DFT results

Ni3In [Pm-3m], Pt substituting for Ni, 1 in 24 by SevenNet-0 (machine-learned potential) -> substitution energy E_sub -0.5 eV
Sc₅S₇ [C2/m], oxygen dopant on a sulfur site (site 4 of 4), 1 of 21 replaced by LDA (remark: doubtful: it includes the strain energy of another functional's geometry) -> substitution energy E_sub -1.7 eV
Ba₂BiNbO₆ [C2/c], lead dopant on a barium site (site 2 of 2), 1 of 8 replaced by PBEsol -> substitution energy E_sub 4.0 eV
InAlAsSb [R3m], gallium dopant on an aluminum site, 1 of 7 replaced by WC (remark: doubtful: it includes the strain energy of another functional's geometry) -> substitution energy E_sub 0.1 eV
benitoite-type BaSi₄O₉, lead dopant on a silicon site (4-fold site), 1 of 8 replaced by HSE06 -> substitution energy E_sub 7.9 eV
CaCo₂Ga₃ [Cmcm], lithium dopant on a gallium site (9-fold site), 1 of 12 replaced by r²SCAN -> substitution energy E_sub 1.0 eV
SiGe [P-4m2], arsenic dopant on a germanium site (next to 4 Si), 1 of 32 replaced by r2SCAN+rVV10 (remark: doubtful: it includes the strain energy of another functional's geometry) -> substitution energy E_sub 0.4 eV
4Hc-TaSe₂, iodine dopant on a selenium site (site 2 of 4), 1 of 24 replaced by HSE06+D3(BJ) (remark: doubtful: it includes the strain energy of another functional's geometry) -> substitution energy E_sub -0.1 eV
CdSb₂O₆ [P-31m], molybdenum dopant on an antimony site, 1 of 6 replaced by revTPSS -> substitution energy E_sub -0.2 eV
ScTiCu₄Al₂ [P4/mmm], silicon dopant on an aluminum site (14-fold site), 1 of 8 replaced by r²SCAN -> substitution energy E_sub 0.5 eV
Nb₅Bi [C2/m], antimony dopant on a bismuth site, 1 of 4 replaced by r²SCAN -> substitution energy E_sub -1.1 eV
Ca₂Rh₄InSb₃ [C222], lead dopant on an antimony site (4-fold site), 1 of 9 replaced by HSE06 -> substitution energy E_sub 1.0 eV